DFT results

HfNi2Si2 (Fmmm) by WC → computed energy band gap 0.00 eV
monoclinic Sn2Mn2S3Te (#6) by r²SCAN → computed energy band gap 0.96 eV
TlCu2InCl6 (R-3), at 1 GPa by GW (G₀W₀@HSE06) → computed energy band gap 3.63 eV
orthorhombic CuIrSiS4 (#74), fixed CuIrGeS4 cell by r2SCAN+D3(BJ) → computed energy band gap 1.36 eV
tetragonal Cs2HfBr5I (#107) by AM05 → computed energy band gap 2.71 eV
tetragonal Cu2InCoSe4 (#121) by HSE12 → computed energy band gap 0.00 eV
Ti3In (Fmmm) by HSE → computed energy band gap 0.00 eV
rhombohedral Ba2MgN6C6O6 (#148) by RS-DDH → computed energy band gap 6.94 eV
monoclinic InSe (#12), +0.75% isotropic strain within the (100) plane by DFT-LDA → computed energy band gap 0.93 eV; vs observed: unstrained InSe (rhombohedral, R3m): band gap = 1.32 eV (indirect)
trigonal Sc3In2GaN6 (#156), shear strain of +2.25% between the [1-100] and [0001] directions by GW (G₀W₀@HSE06) → computed energy band gap 2.49 eV
rhombohedral MnFe2Co (#166) by rev-vdW-DF2 → computed energy band gap 0.00 eV
Li2BaCaSb2 (P-3m1), on the lattice of Li2BaCaAs2 by r²SCAN → computed energy band gap 0.39 eV
rhombohedral ThCdNAs (#166) by LDA (VWN) → computed energy band gap 0.29 eV
tetragonal Sc6CuAuIn4 (#139), +3% biaxial strain in (001), no Poisson relaxation by r2SCAN+D3(BJ)-ATM → computed energy band gap 0.00 eV
ZnIn2GeN4 (I-42m) by DFT-LDA → computed energy band gap 0.56 eV
triclinic CsZnInBr5Cl (#1) by r²SCAN → computed energy band gap 3.37 eV